DFT results

formula	system	theory	remark	result
α-cristobalite SiO2(101) with 4.9 single silanols per nm²	band of the symmetric Si-C stretch of CH3 bonded to Si (mixed with the Si-N stretch of N bonded to two C and Si; one mode per cell) at the reacting site after the step O-H* + SiMe2(NMe2)2 → O-SiMe2(NMe2)* + HNMe2, 1.6 nm² cell	PBEsol	not checked against measurements; the product may have lower forms; less sure, as it couples to atoms that were held; rough, from few k-points	infrared intensity (per cell, summed over both in-plane directions) 40 km/mol
β-Si3N4(0001) with 6.0 NH2 and 6.0 NH per nm²	band of the bend of NH bonded to two Si (the 2nd highest in wavenumber of 4 such; one mode per cell) at the reacting site before the step N-HfCl3* + NH3 → N-HfCl2(NH2)* + HCl (earlier: HfCl4 binds at N-H and loses Cl as HCl), 1.5 nm² cell	rev-vdW-DF2	not checked against measurements	infrared intensity (per cell, field normal to the surface) 4.4 km/mol
H-terminated Si(110) (apart from the reaction site)	band of the bend of SiH bonded to three Si (4 modes per cell) at the reacting site before the step SiH2Cl2(g) → SiH2Cl* + Cl* (at two bonded surface atoms (bare Ge and bare Ge)), computational cell 1.3 nm² in area	r2SCAN+rVV10	not checked against measurements; this method's intensities are noisy on Si and Ge, and weak ones by twofold or more	infrared intensity (per cell, field normal to the surface) 1.7 km/mol
bare AlN(10-10)	band of the skeletal bend at Al bonded to four N (mixed with the rock of CH3 bonded to Al and Si; symmetric Si-C stretch of CH3 bonded to Si; the higher in wavenumber of 2 such; one mode per cell) at the reacting site after the step SiMe3(NMe2) → SiMe3* + NMe2*, computational cell 0.9 nm² in area	r2SCAN+rVV10	not checked against measurements; the product may have lower forms; less sure, as it couples to atoms that were held	infrared intensity (per cell, field normal to the surface) 0.3 km/mol